DFT results

Calculations on a gain peak (mostly the antisymmetric C-H stretch of CH3 bonded to Si) in the infrared difference spectrum (after less before, reacting groups only, field normal to the surface, 20 cm-1 line width) of the step SiH3CH3(g) → SiH2CH3* + H* (at the two atoms of one dimer (bare Si and bare Ge)) on clean Si(001)-2×1 (2.4 nm² cell) with r2SCAN+rVV10 (remark: not checked against measurements; this method's intensities are noisy on Si and Ge, and weak ones by twofold or more; the product may have lower forms) yield an IR intensity gained per cell (single-line equivalent at equal height) of 1.5 km/mol. Calculations on As on N's site in β-Si3N4 in P63/m (on the N site with 3 Si neighbours at a mean 1.74 Å, net spin 0 μB at charge 0 and 1 μB at charge -1) with DD-r2SCAN (remark: one charge is never the lowest (negative U); such values missed their lab check) yield an E$_{rel}$ (q = 0, from the q = -1 geometry) of 1.99 eV, a Huang–Rhys factor on the q = 0 potential energy surface, starting from the q = -1 structure of 40, an effective phonon frequency ħΩ for charge state 0 in the 0/-1 configuration coordinate diagram of 46 meV, an effective phonon frequency ħΩ for charge state -1 in the 0/-1 configuration coordinate diagram of 48 meV and a luminescence band width at 0 K for capture of a hole by the defect with charge -1 of 0.77 eV. With HSE, we obtain for Al-site Ag in alpha-aluminium oxide (remark: less sure for a partly filled d or f shell; the host's gap may be too narrow) a (+/2+) thermodynamic transition level above the valence band edge of 0.80 eV, a (+/2+) thermodynamic transition level below the conduction band edge of 7.31 eV, a (0/+) thermodynamic transition level above the valence band edge of 1.38 eV, a donor ionization energy (0/+) of 6.73 eV, an acceptor ionization energy (-/0) of 2.90 eV and a (-/0) thermodynamic transition level below the conduction band edge of 5.21 eV. With r2SCAN+rVV10 on rev-vdW-DF2 geometries, we obtain for an ordered monolayer of the phosphonic acid C2H7O3P (R-PO(OH)2 → RPO3H* + ½ H2, R = ethyl) on pristine Mo(110) (surface density 4.09 molecules per nm², 2 in each cell) (remark: not checked against measurements) a grafting energy per molecule from the vapour onto the ungrafted surface (favourable when negative) of -3.06 eV and a Φ$_{bare}$ of 4.77 eV.